{"formula": "rhombohedral Zn8AgCa3", "sg": "#160", "xc": "r2SCAN", "Ca 3d PDOS at EF (states/eV/Ca atom)": 0.54, "Ag 4d PDOS at EF (states/eV/Ag atom)": 0.035, "Zn 3d PDOS at EF (states/eV/Zn atom)": 0.008}
{"formula": "cubic Ga2V3C", "sg": "#213", "xc": "r2SCAN", "V 3d PDOS at EF (states/eV/V atom)": 0.82, "Ga 4s PDOS at EF (states/eV/Ga atom)": 0.007, "Ga 4p PDOS at EF (states/eV/Ga atom)": 0.071, "C 2p PDOS at EF (states/eV/C atom)": 0.049}